Calculated properties

DFT (PBE) predicts that Sn3Pb3Ge6Si8 (Pm) has an energy of mixing from Sn3Ge3Si4 and Pb3Ge3Si4 in the Cm structure of 2.422 meV/atom. DFT-LDA gives SnPb<sub>5</sub>Ge<sub>6</sub>Si<sub>8</sub> (Pm, No. 6) (remark: doubtful: it includes the strain energy of another functional's geometry) an energy of mixing from Sn3Ge3Si4 and Pb3Ge3Si4 in the Cm structure of 0.372 meV/atom.